DFT results

When C2N3Sc8 (space group C2/m) is calculated with PBEsol, the calculated band gap is 0.0 eV.

We ran HSE06 on Bi2Ca2O7 (space group Imma) and found that its calculated largest spacing between adjacent energy levels near the Fermi level is 2.033 eV and its calculated occupied-unoccupied gap is 2.033 eV.